Calculated properties

formula & case & method & remark & shortest bond from adsorbate Si to surface Ir [Å] & shortest bond from adsorbate H to surface Ir [Å] & longest Si-H bond length within the adsorbate [Å] \\
\hline
SiH3 adsorbed on F-precovered Ir(211) with 14.6 F atoms per nm² & 1.09 nm² surface supercell & rev-vdW-DF2 & the layer has a lower arrangement that the search missed & 2.42 & 1.66 & 1.83 \\